According to rev-vdW-DF2, Ir(100) with adsorbed CH3CH2C (remark: this method missed its lab check) has a formation energy (against CH4(g) and H2(g)) of 1.12 eV.
At the DD-r²SCAN level, the O_N–H_i center in gallium nitride (total spin moment of 0 μB in the +2 charge state and 1 μB in the +1 charge state, with a metastable structure in the +2 charge state) (remark: one charge is never the lowest (negative U); the pair isn't bound at some charges; from an extrapolated curve; such barriers missed their lab check, and real ones can be far lower) shows a classical capture barrier from the configuration-coordinate curves (electron capture at charge +2) of 0.05 eV, a Marcus capture barrier (electron capture at charge +2) of 0.06 eV and a Marcus capture barrier (hole capture at charge +1) of 0.88 eV.
At the hybrid DFT (HSE06) level, the Hf_Si–Cu_i center in low quartz (silica) (charge +2, spin 1/2, about C1 symmetry, nucleus: O with 2 Si at 1.65 to 1.66 Å and 1 Cu at 2.24 Å, 2.24 Å from the atom with the most spin) shows a principal ¹⁷O hyperfine value (smallest in size) of -13.0 MHz, a principal ¹⁷O hyperfine value (middle in size) of -13.0 MHz, a principal ¹⁷O hyperfine value (largest in size) of -30.9 MHz and a core-polarization part of the isotropic ¹⁷O hyperfine coupling of 4.17 MHz.
According to HSE06 ΔSCF on r²SCAN+rVV10 geometries, a surface Mg atom (bonded to 5 O, and to Cl of the adsorbate; 0.1 Å above the adsorbate-free surface's top heavy atom; one of 2 alike) beside the adsorbed product of the step Si2Cl6 → SiCl3* + SiCl3* (SiCl3 = trichlorosilyl) on bare MgO(100) (coverage 0.71 per nm²) (remark: its lab check passed, but had no case like this; the product may have lower forms) has a core-level Mg 2p3/2 binding-energy shift (relative to the substrate's own line) of 0.59 eV.
According to TASK on r²SCAN geometries, carbon-doped GaP (F-43m) with a dopant concentration of 3.9×10²⁰ atoms/cm³ (1.56% of the gallium replaced) (periodic dopants in charge state q = 0, undoped lattice parameters from r2SCAN, w/o SOC) (remark: not checked against measurements) has an energy of the conduction valley at L relative to the band edge (undoped host) of 0.232 eV, a change on doping in the energy of the conduction valley at L relative to the band edge of 0.088 eV and an energy of the conduction valley at Γ relative to the band edge (undoped host) of 0.797 eV.
At the DFT (r2SCAN) level, the Si_In–Si_In center in bixbyite indium(III) oxide (charge +2, C1 symmetry, local vibrational mode: the 6th highest of 8 found about its light atoms) (remark: its lab check passed, but had no case like this; further local modes may be missing) shows an isotope shift of the harmonic wavenumber (³⁰Si in place of ²⁸Si at both of the defect's Si) of -11.2 cm-1 and an isotope shift of the harmonic wavenumber (¹⁸O in place of ¹⁶O at an O 1.70 Å from the defect's Si) of -9.5 cm-1.
According to DFT (PBEsol), the band of the antisymmetric C-H stretch of CH3 bonded to O (6 modes per cell) at the reacting site after the step Si-H* + Hf(OMe)4 → Si-Hf(OMe)3* + MeOH on 2×1-reconstructed (100) face of silicon with one hydrogen atom chemisorbed on every dimer atom (computational cell 1.2 nm² in area) (remark: the product may have lower forms) has a mean length of the stretching bonds of 1.106 Å.
At the r²SCAN-D4/SMD//B3LYP-D4 level, the aqueous cleavage of the Si-C bond of Si(OH)3-CH3 (a cluster model of a low-k organosilicate) by HF (4 further explicit waters, etchant at 1 mol/L, an alternative to the lowest path found, associative path) (remark: this method missed its lab check) shows a Gibbs energy barrier at 25 °C (largest rise from the reactants or any minimum reached first) of 149.8 kJ/mol.
At the DFT (r2SCAN) level, monoclinic (P21/c) HfO2 with La on 6.25% of the cation sites and P on 6.25% of the cation sites (stress-free, one quasi-random Hf28La2P2O64 cell) (remark: not checked against measurements) shows a mean optical permittivity of 4.39.
At the harmonic transition-state theory on RPBE//rev-vdW-DF2 level, the reaction NiO(tmeda)* → NiO* + tmeda* on Ni(111) (tmeda: tetramethylethylenediamine) (remark: the saddle has no imaginary mode on a rigid slab; DFT didn't follow the whole path) shows a log10 of the forward rate constant in s⁻¹ (200 °C) of -4.5, a log10 of the forward rate constant in s⁻¹ (300 °C) of -1.4, a log10 of the forward rate constant in s⁻¹ (400 °C) of 0.8 and a log10 of the backward rate constant in s⁻¹ (300 °C, per site at unit coverages) of 12.8.
At the ωB97M-V/SMD//B3LYP-D4 level, the cleavage of the In–O bond by H2O2 (O–O bond retained) in water for the InF2(H2O)-OIn(OH)2(H2O) cluster model of In2O3 (3 additional explicit water molecules, 1 M etchant, pathway in which the metal first binds the incoming group) (remark: this method missed its lab check; includes the metal's uptake of water; the metal may hold too few waters; forms with a further bridge, which can be much lower, were left out) shows a Gibbs energy of the reactant complex relative to the separated reactants (25 °C) of -70.3 kJ/mol, a Gibbs energy of the first transition state relative to the separated reactants (In-O forms, 25 °C) of -45.9 kJ/mol, a Gibbs energy of the first intermediate relative to the separated reactants (with the bond whole and a new group other than water on the metal, 25 °C) of -65.7 kJ/mol, a Gibbs energy of the second intermediate relative to the separated reactants (with the bond whole and a new group other than water on the metal, 25 °C) of -66.1 kJ/mol and a Gibbs energy of the product complex relative to the separated reactants (25 °C) of -42.8 kJ/mol.
According to transition-state theory with Eckart tunneling on r²SCAN-D4//ωB97X-D3(BJ), GeH4 + TiCl4 → GeH3Cl + TiHCl3 (gas-phase ligand exchange) (remark: not checked against measurements) has a log10 of the rate constant in cm³ molecule⁻¹ s⁻¹ (100 °C, high-pressure limit) of -32.8, a log10 of the rate constant in cm³ molecule⁻¹ s⁻¹ (200 °C, high-pressure limit) of -28.5, a log10 of the rate constant in cm³ molecule⁻¹ s⁻¹ (300 °C, high-pressure limit) of -25.7 and a log10 of the rate constant in cm³ molecule⁻¹ s⁻¹ (400 °C, high-pressure limit) of -23.7.
At the ωB97M-V/SMD//B3LYP-D4 with no outer waters level, the aqueous equilibrium [TaO(C2H4NO2)(OH)3]⁻ + C2H5NO2 ⇌ [TaO(C2H4NO2)2(OH)2]⁻ + H2O (ligand, in any protonation state: glycinate) (remark: not checked against measurements, and ωB97M-V/SMD's mean absolute error on binding constants is 9.3 log units) shows a log10 of the equilibrium constant at 25 °C of -0.2 and a standard Gibbs energy of reaction at 25 °C of 1.2 kJ/mol.
At the HSE06 ΔSCF on r²SCAN+rVV10 geometries level, a Zr atom (in Cl3Zr; bonded to 3 Cl, and to 3 Ge of the surface) of the adsorbed product of the step ZrCl4 → ZrCl3* + Cl* on bare Ge(100), with buckled dimers (p(2×2)) (coverage 0.78 per nm²) (remark: not checked against measurements; the product may have lower forms; less sure, as electrons probably drifted into a level that the hole pulls down; less sure for a transition metal in a compound) shows a core-level Zr 3d5/2 binding-energy shift (relative to Zr bonded to 4 Cl in gaseous ZrCl4) of -3.90 eV.
At the HISS + one-dimensional multiphonon theory with HSE06 coupling level, the Sc_Si–C_i center in 4H-silicon carbide (k configuration on the Si sublattice, M(q = +1) = 0 μ_B, M(q = 0) = 1 μ_B) (remark: a lower electronic state was found; from an extrapolated curve; other routes probably dominate; such values missed their lab check badly, and real capture can be far faster) shows a direct multiphonon capture cross-section at 300 K (electron capture at charge +1) of 5.8e-18 cm².
According to r²SCAN with half a core hole, the mean spectrum of 8 random O atoms in gallium zinc oxide (amorphous, 2 Ga per 1 Zn) (pristine structure from quench run 4, 1 eV line broadening, absolute energy scale set by the measured peak of ZnO) (remark: not checked against measurements; a learned potential made the glass) has a peak cross-section of the O K-edge absorption (1st of 2 peaks) of 1.08 Mb and a peak cross-section of the O K-edge absorption (2nd of 2 peaks) of 0.99 Mb.
According to harmonic transition-state theory on r²SCAN+rVV10//rev-vdW-DF2, the reaction TiI4* → TiI3* + I* on Si/Ti-terminated Ti5Si3(0001) (remark: the same calculation in rev-vdW-DF2 missed its lab check on barriers; run without spin, with rev-vdW-DF2's change with spin added; the program warned about an electronic state; it probably has a faster way to split; no saddle, as the path falls straight to the products; further bonds break past the saddle) has a log10 of the forward rate constant in s⁻¹ (200 °C) of 13.0, a log10 of the forward rate constant in s⁻¹ (300 °C) of 13.1, a log10 of the forward rate constant in s⁻¹ (400 °C) of 13.1 and a log10 of the backward rate constant in s⁻¹ (300 °C, per site at unit coverages) of -7.3.
According to RPBE//rev-vdW-DF2, the reaction (CH3)3CNH2* → CH3C(CH2)(CH3)NH2* + H* on Ru(0001) precovered with 1.3 hfac per nm² (1.59 nm² cell, hfac: hexafluoroacetylacetonate) has an activation barrier from the adsorbed reactant of 0.69 eV.
At the TASK level, substitutional P on the Si sublattice with added H, close to the interface of SiO2 on Si(001) (model 3) (at a depth of 0.3 Å in the Si from interface 1) (remark: one site in one model; shallow levels aren't counted; the passivant doesn't stay bonded at the defect) shows a stable charge across the gap of Si of 0.00 e.
According to DFT (r2SCAN), an O atom (bonded to 3 In; 3.50 Å from the defect) at interstitial H (charge -1; as H on metal; nearest metals In at 1.8 Å, In at 1.9 Å, In at 2.7 Å, In at 3.0 Å and Zn at 3.2 Å) in amorphous mixed oxide of indium, gallium and zinc in the atomic proportions 3:2:1 (remark: not checked against measurements; a learned potential made the glass; usually not the lowest form at this charge; without the cell's charged background, about 0.2 eV higher per unit of positive charge; with the core hole its sign may differ) has an initial-state O 1s binding-energy shift (relative to its element's mean in the defect-free film) of -0.33 eV and an initial-state O 1s binding-energy shift (relative to the same atom without the defect) of -0.05 eV.
At the r²SCAN ΔSCF level, an In atom (with a share of the trapped electrons; neighbours O at 2.08, 2.10, 2.17 and 2.27 Å; nearest metal In at 2.77 Å; 3.09 Å from the defect) at interstitial H (charge -1; as a hydroxyl; nearest metals Zn at 2.4 Å, Zn at 2.5 Å, In at 2.7 Å, In at 2.8 Å and In at 3.0 Å) in indium zinc oxide (amorphous, 2 In per 1 Zn) (remark: not checked against measurements; a learned potential made the glass; metals trap two of the electrons, and in HSE06 such forms are almost never as stable as charge +1; includes a lasting rearrangement of the glass; without the cell's charged background, about 0.2 eV higher per unit of positive charge) shows a core-level In 3d binding-energy shift (relative to its element's mean in the defect-free film) of -0.34 eV.
According to ωB97M-V//ωB97X-D3(BJ), the gas-phase ion-pair formation e⁻ + PH(NEt2)2 → P(NEt2)2⁺ + H⁻ + e⁻ (remark: not checked against measurements) has a thermochemical threshold energy at 0 K of 7.65 eV.
According to PBEsol on r²SCAN+rVV10 geometries, a wurtzite Al0.86B0.14N(0001) film sandwiched between Si-terminated NiSi2(111) electrodes under short-circuit conditions (8-cation-plane film, zigzag-chain ordered alloy, fluorite NiSi2 electrodes strained in-plane to match the film, sharp interfaces, single domain) (remark: the same calculation in HSE06 missed its lab check; the electrode is strained by up to 5.8%; an electrode reconstructed) has an electron barrier (interface that the polarization points away from) of 1.75 eV, an electron barrier (interface that the polarization points toward) of 2.37 eV, a hole barrier (interface that the polarization points away from) of 2.75 eV and a hole barrier (interface that the polarization points toward) of 2.14 eV.
According to r²SCAN+rVV10, a surface O atom (bonded to Ga, and to Zr of the adsorbate; 0.5 Å below the adsorbate-free surface's top heavy atom) beside the adsorbed product of the step O-Zr(NMe2)3* + H2O → O-Zr(NMe2)2(OH)* + HNMe2 (earlier: Zr(NMe2)4 binds at O-H and loses NMe2 as HNMe2) on amorphous InGaZnO4 with 6.9 OH groups/nm² (surface coverage 0.86 nm⁻²) (remark: one small patch, and a learned potential made the glass; the surface is metastable, as it has a lower form; the product may have lower forms) has a bond length O-Ga of 1.84 Å and a bond length O-Zr (to the adsorbate) of 1.93 Å.
At the optB88-vdW//rev-vdW-DF2 level, AlH3(N(CH3)3) adsorbed on Al/Sc-terminated Al3Sc(111) precovered with 2.5 acac per nm² (2.03 nm² cell, acac: acetylacetonate) (remark: the same calculation in rev-vdW-DF2 missed its lab check on clean surfaces; it may split as it lands) shows an adsorption energy (negative if bound) of -0.95 eV.
According to rev-vdW-DF2, the reaction Zr(cyclo[CCHCHCHCH])(Cp)* → Zr(Cp)* + cyclo[CCHCHCHCH]* on Al-terminated D023-ZrAl3(110) has a Zr-C distance in the transition state (breaking bond) of 3.39 Å, a magnitude of the transition state's imaginary frequency (rigid slab) of 131 cm-1, a net Bader charge on the adsorbate in the transition state of -0.67 e and a zero-point correction to the forward barrier of -0.02 eV.
At the rev-vdW-DF2 level, the elementary step HCHO* → HCO* + H* on the Al/Cu-terminated η2-CuAl(001) surface, with cell axes ordered b < c < a (remark: this method missed its lab check) shows an activation barrier from the adsorbed reactant of 0.84 eV and an energy of the transition state relative to the gas-phase reactant of -1.34 eV.
According to HSE06-D3(BJ)//r²SCAN+rVV10, the reaction AlMe2Cl → AlMeCl* + Me* (dissociative adsorption) on clean monoclinic HfO2(-111) (simulation box cross-sectional area: 1.31 nm2) has a calculated gap of the thin slab with its surface states (before the step) of 5.62 eV, a highest occupied level of the slab (before the step, relative to vacuum) of -7.55 eV and a lowest unoccupied level of the slab (before the step, relative to vacuum) of -1.94 eV.
At the HSE06 on r²SCAN geometries level, a Zn atom (bonded to 3 O at 1.85 to 2.00 Å) in gallium zinc oxide (amorphous, 1 Ga per 2 Zn) (pristine structure from quench run 4) (remark: such values missed their lab check; a learned potential made the glass) shows a quadrupole coupling C_Q of ⁶⁷Zn of 52.4 MHz.
At the binary-encounter-Bethe (BEB) theory on Hartree-Fock orbitals with an ωB97M-V threshold level, gaseous Rh(NH3) (name: amminerhodium) (remark: not checked against measurements) shows an electron-impact ionization rate coefficient (Maxwellian electrons, kT = 10 eV) of 1.1e-13 m³/s.
According to r²SCAN on HSE06 geometries, the Be_C–Mg_C center in cubic diamond (carbon) (charge 0, spin 1, about C3v symmetry, nucleus: C with 4 C at 1.54 to 1.55 Å, 2.52 Å from the atom with the most spin, mean of 3 alike) (remark: in a test radical the isotropic part was over 25% off the all-electron value) has an isotropic ¹³C hyperfine coupling a of 3.35 MHz and an axial ¹³C hyperfine coupling b (A∥ = a + 2b) of -0.62 MHz.
According to RPBE, O-vacancy defect near the interface between GeO2 and Ge(001) (1.9 Å into the amorphous GeO2 from interface 1, total charge 0, reaction: Ge-Ge + HF → Ge-F + H-Ge) (remark: one path at one site in one model; an end point may not be fully relaxed; the products have a lower arrangement; not checked against measurements) has a reverse barrier of 0.93 eV and a reaction energy (final less initial state) of 0.65 eV.